triclinic Ba2PN3 [P-1]
functional: HISS+SOC
mean electron mass: 0.68 m_e